| crystal | symmetry | system | theory | remark | average electron effective mass [mₑ] |
|---|---|---|---|---|---|
| Al2SeSTe | Cc | - | PBEsol | doubtful | 0.39 |
| Cd2Zn3SSe4 | C2 | - | PBEsol | - | 0.09 |
| CaBi2F8 | I4/mmm | - | WC | - | 0.58 |
| Mg2Sn2GeO8 | C2 | - | PBEsol | - | 0.30 |
| Zn4SeS2Te | I-4 | - | r2SCAN-L | - | 0.15 |
| FePSe | P2_1/c | - | r²SCAN | doubtful: the gap is so narrow that the bands may be inverted | 1.76 |
| MgPSe3 | R-3 | 2D sheet, 1-layer slab | r2SCAN+rVV10 | - | 0.43 |
| ZnGa2SnN4 | Pmm2 | - | r²SCAN | doubtful: the gap is so narrow that the bands may be inverted | 0.08 |
| In2Ga2SSe3 | Pm | sheet, 2 layers | PBEsol+D3(BJ) | - | 0.18 |
| TiIrZnGa | F-43m | - | PBEsol | - | 1.66 |
| BeZn3SeTe3 | Cm | - | PBEsol+D3(BJ) | - | 0.13 |
| In8TeS2Se5 | Pm | - | HISS | - | 0.16 |
| CaSn2Br6 | C2/m | 2D sheet, 1-layer slab | r2SCAN-L | - | 0.50 |
| CsTl2NbTeSe3 | Cm | - | PBEsol | doubtful | 0.59 |
| NbTeI3 | P2/c | - | LDA | - | 0.84 |
| Li2AlGaTeSe3 | P1 | - | MS1 | - | 0.36 |
| SbAt3 | R-3 | - | HSE03 | - | 0.34 |
| Hf2PtNiSi2 | R3m | - | HSE06 | doubtful | 0.98 |
| Y3In3Se5S | Cm | - | r²SCAN | doubtful | 0.59 |
| ordered Zn0.5Hg0.5Se | Cm | - | HSE06 | - | 0.07 |
| PbCdBr2I2 | C2/m | sheet, 3 layers | rVV10 | - | 0.34 |
| Na2AgAsS4 | I-4 | - | TASK | - | 1.23 |
| ordered AlAs0.8P0.2 | I-4 | - | PBEsol | doubtful | 0.31 |
| BaSr2O3 | Immm | - | r2SCAN-L | doubtful | 0.52 |
| YSc2InN4 | P2/m | - | TASK | - | 0.36 |
| ZrBrCl | R3m | sheet, 3 layers | r²SCAN | - | 0.87 |
| SrAg2GeS4 | Pmn2_1 | - | r2SCAN+rVV10 | doubtful: it relaxed to a cell whose proportions differ from the given one's by over 8% | 0.22 |
| RbKNaReO4 | I-4 | - | LDA | - | 1.57 |
| B4PN3 | Imm2 | - | M06-SX | - | 0.41 |
| ordered ReS0.5Te1.5 | P-1 | 2D sheet, 1-layer slab | HSE06+D3 | doubtful: the result may have an error that comes from the set-up or the analysis | 2.31 |
| Cd2Zn3S2Se3 | Imm2 | - | r²SCAN | - | 0.14 |
| CdZn3S3Se | Cm | - | r2SCAN+SOC | - | 0.17 |